formula; space group; case; method; result
Li2 Os1 P2; P4/mbm, #127; -; PBEsol, harmonic; "lowest optical phonon at Γ (negative if imaginary) by PBEsol 102 cm⁻¹; highest phonon at Γ without the LO shift by PBEsol 496 cm⁻¹; lowest phonon among the waves that double the cell (negative if imaginary) by PBEsol -63 cm⁻¹; most imaginary phonon (negative, or 0 if there is none) by PBEsol -63 cm⁻¹; top of the phonon spectrum by PBEsol 500 cm⁻¹"
Ge1 Ru1 Ta1; Pnma, #62; element: Ge; PBEsol, harmonic; "lowest optical phonon at Γ (negative if imaginary) by PBEsol 65 cm⁻¹; highest phonon at Γ without the LO shift by PBEsol 305 cm⁻¹; lowest phonon among the waves that double the cell (negative if imaginary) by PBEsol 20 cm⁻¹; most imaginary phonon (negative, or 0 if there is none) by PBEsol 0 cm⁻¹; top of the phonon spectrum by PBEsol 307 cm⁻¹; mean phonon frequency by PBEsol 171 cm⁻¹"
Cd1 Nb6 Sb1; Pm-3, #200; -; PBEsol, harmonic; "lowest optical phonon at Γ (negative if imaginary) by PBEsol 93 cm⁻¹; highest phonon at Γ without the LO shift by PBEsol 228 cm⁻¹; lowest phonon among the waves that double the cell (negative if imaginary) by PBEsol -26 cm⁻¹; most imaginary phonon (negative, or 0 if there is none) by PBEsol -26 cm⁻¹; top of the phonon spectrum by PBEsol 228 cm⁻¹"
BaNbO3F; Cmc21; -; PBEsol, harmonic; "lowest optical phonon at Γ (negative if imaginary) by PBEsol 55 cm⁻¹; highest phonon at Γ without the LO shift by PBEsol 829 cm⁻¹; lowest phonon among the waves that double the cell (negative if imaginary) by PBEsol 32 cm⁻¹; most imaginary phonon (negative, or 0 if there is none) by PBEsol 0 cm⁻¹; top of the phonon spectrum by PBEsol 855 cm⁻¹; mean phonon frequency by PBEsol 306 cm⁻¹"
Li4TiAl2; I4/mmm; -; PBEsol, harmonic; "lowest optical phonon at Γ (negative if imaginary) by PBEsol 113 cm⁻¹; highest phonon at Γ without the LO shift by PBEsol 371 cm⁻¹; lowest phonon among the waves that double the cell (negative if imaginary) by PBEsol 27 cm⁻¹; most imaginary phonon (negative, or 0 if there is none) by PBEsol 0 cm⁻¹; top of the phonon spectrum by PBEsol 406 cm⁻¹; mean phonon frequency by PBEsol 253 cm⁻¹"
ordered Cd0.5Zn0.5Te; R3m, #160; -; PBEsol, harmonic; "lowest optical phonon at Γ (negative if imaginary) by PBEsol 34 cm⁻¹; highest phonon at Γ without the LO shift by PBEsol 175 cm⁻¹; lowest phonon among the waves that double the cell (negative if imaginary) by PBEsol 26 cm⁻¹; most imaginary phonon (negative, or 0 if there is none) by PBEsol 0 cm⁻¹; top of the phonon spectrum by PBEsol 191 cm⁻¹; mean phonon frequency by PBEsol 112 cm⁻¹"
Mg2CoMoO6; R3; -; PBEsol, harmonic; "lowest optical phonon at Γ (negative if imaginary) by PBEsol 163 cm⁻¹; highest phonon at Γ without the LO shift by PBEsol 697 cm⁻¹; lowest phonon among the waves that double the cell (negative if imaginary) by PBEsol 108 cm⁻¹; most imaginary phonon (negative, or 0 if there is none) by PBEsol 0 cm⁻¹; top of the phonon spectrum by PBEsol 702 cm⁻¹; mean phonon frequency by PBEsol 354 cm⁻¹"
Cu1 K1 La2 S3 Se1; Cmcm, #63; element: K; PBEsol, harmonic; "lowest optical phonon at Γ (negative if imaginary) by PBEsol 32 cm⁻¹; highest phonon at Γ without the LO shift by PBEsol 321 cm⁻¹; lowest phonon among the waves that double the cell (negative if imaginary) by PBEsol 22 cm⁻¹; most imaginary phonon (negative, or 0 if there is none) by PBEsol 0 cm⁻¹; top of the phonon spectrum by PBEsol 329 cm⁻¹; mean phonon frequency by PBEsol 151 cm⁻¹"